Si(110) surface with each topmost Si atom bonded to one H atom, etch step (*Si)(*SiH)2SiH + HCl(g) → (*SiH)2SiHCl + *SiH (HCl breaking the Si-Si back bond), simulation box with 1.25 nm² in-plane area by r²SCAN+rVV10 (remark: this method missed its lab check on barriers) → intrinsic activation barrier (referenced to the adsorbed reactants) 2.17 eV, transition-state energy relative to the separated reactants 2.03 eV, reverse barrier height 2.43 eV, E_a,overall (largest value of later-state energy minus earlier-state energy) 2.17 eV
hydroxylated α-quartz SiO2(0001) with 9.7 geminal silanols per nm², etch step (*O)2Si(OH)2 + SF4(g) → (*O)2SiF(OH) + SF3(OH)(g) (SF4 replacing OH), periodic surface cell, 1.44 nm² in area by rev-vdW-DF2//r²SCAN+rVV10 (remark: r2SCAN+rVV10 missed its lab check on barriers) → ΔE‡ relative to the adsorbed state 0.92 eV, transition-state energy relative to the separated reactants 0.68 eV, E_TS − E_products(ads) 0.84 eV, overall activation barrier including product desorption (maximum energy increase from any state to a subsequent one) 0.92 eV
β-Si3N4(0001) (NH2: 6.0/nm², NH: 6.0/nm²), reaction N-H* + SiH3(NiPr2) → N-SiH2(NiPr2)* + H2 (first ligand exchange), simulation box cross-sectional area: 1.50 nm2 by rev-vdW-DF2//r²SCAN+rVV10 (remark: r2SCAN+rVV10 missed its lab check on barriers; a higher saddle may lie on the way) → transition-state energy above the adsorbed reactants 1.42 eV, transition-state energy relative to the separated reactants 0.94 eV, transition-state energy relative to the adsorbed products 1.92 eV, overall E_a (max. rise from any state to a later state, incl. desorption) 1.42 eV
Si0.5Ge0.5(100)-(2×1) slab with one H adsorbed on each atom of the surface dimers, reaction Ge-H* + SiH2Cl2 → Ge-Cl* + SiH3Cl, 1.22 nm² of surface per supercell by optB88-vdW//r²SCAN+rVV10 (remark: r2SCAN+rVV10 missed its lab check on barriers; one random arrangement of the alloy) → ΔE‡ (from the adsorbed state) 1.17 eV, transition-state energy relative to the separated reactants 0.78 eV
OH/4H-SiC(0001) (one OH on every first-layer Si), reaction O-H* + MoO2Cl2 → O-MoOCl2(OH)*, 0.98 nm² of surface per supercell by r²SCAN+rVV10 (remark: this method missed its lab check on barriers; a higher saddle may lie on the way; a lower path may exist; an unconfirmed saddle; on the hexagonally stacked one of this polytype's two terraces) → ΔE‡ (from the adsorbed state) 1.54 eV, transition-state energy relative to the separated reactants 1.10 eV